Computed values

crystal	case	method	remark	O 1s BE shift (initial state only) vs. mean O BE of the defect-free film [eV]	O 1s binding energy shift without final-state effects, relative to the same atom in the absence of the defect [eV]
amorphous InGaZnO4 (cooled at 3 K/ps)	O atom (bonded to 3 Ga; 3.56 Å from the defect) at an O vacancy holding one H (charge -1; as H on metal; the missing O was bonded to 1 In, 1 Ga and 2 Zn; nearest metals Ga at 1.2 Å, Ga at 1.7 Å, Ga at 2.8 Å, Zn at 3.0 Å and In at 3.3 Å)	r²SCAN	not checked against measurements; a learned potential made the glass; it may ionize in a larger cell; metals trap two of the electrons, and in HSE06 such forms are almost never as stable as charge +1; without the cell's charged background, about 0.2 eV higher per unit of positive charge; with the core hole its sign may differ	0.00	-0.21